Calculated properties

Compound, System, Theory, Remark, ⁶⁷Zn quadrupolar coupling constant C_Q [MHz]
amorphous In-Zn oxide (In:Zn = 1:5), "Zn atom (bonded to 4 O at 1.93 to 2.06 Å) (the higher in coupling of 2 such), defect-free, quenched sample 4", LAK on r2SCAN geometries, such values missed their lab check; a learned potential made the glass, 17.7
amorphous In-Zn-O with In:Zn = 1:2, "Zn atom (bonded to 4 O; 3.93 Å from the defect) at interstitial H (charge -1; as a hydroxyl; nearest metals Zn at 2.2 Å, Zn at 2.2 Å, Zn at 2.6 Å, In at 2.7 Å and In at 2.9 Å)", HSE06 on r2SCAN geometries, "such values missed their lab check; a learned potential made the glass; it may ionize in a larger cell; metals trap two of the electrons, and in HSE06 such forms are almost never as stable as charge +1", 17.7
amorphous Ga-Zn-O with Ga:Zn = 1:2, "Zn atom (bonded to 4 O at 1.93 to 2.00 Å), pristine, quenched model 5", LAK on r2SCAN geometries, such values missed their lab check; a learned potential made the glass, -11.1